compound & symmetry & functional & average effective mass of holes [m_e] \\
\hline
SrSnS$_{2}$ & Pm & r2SCAN, averaged at 300 K & 0.25 \\
GaOI & Pca2$_{1}$ & r2SCAN, averaged at 300 K & 1.05 \\